Calculated properties

| Crystal | Space group | Case | Functional | Remark | Result |
|---|---|---|---|---|---|
| orthorhombic O₃PbZr | - | Fe dopant on a Zr site | r²SCAN | - | nearest-neighbour Fe–O distance, charge state -1 1.94 angstrom; Fe dopant offset from the lattice site at q = -1 0.10 angstrom; nearest-neighbour Fe–O distance, charge state -2 2.00 angstrom; Fe dopant offset from the lattice site at q = -2 0.09 angstrom; nearest-neighbour Fe–O distance, charge state -3 1.93 angstrom; Fe dopant offset from the lattice site at q = -3 0.72 angstrom |
| Cu | Fm3̄m | cleavage through a sheet of Li on Cu sites in the (100) plane, lithium sheet concentration 3.92/nm², equivalent to 1 in every 4 primitive planar cells, neutral supercell, split at an interlayer distance of 1.79 Å | r²SCAN | not checked against measurements | change in the work of rigid separation from the pure host value, per lithium atom -0.46 eV; theoretical cohesive strength for rigid-block separation 20.7 GPa; relative change in maximum cleavage stress compared with the pristine crystal -12.0 % |